## near-interface interstitial H atom in the Al2O3-on-In0.5Ga0.5As(110) stack, 8.0 Å into the In0.5Ga0.5As from interface 2, the lower (110) face of In0.5Ga0.5As against Al2O3, bonded to 1 As at charge +1, bonded to 1 Ga at charge -1
r2SCAN results
remark: one site in one model; shallow levels aren't counted
stable charge state q for E_F anywhere in the In0.5Ga0.5As band gap: 1 e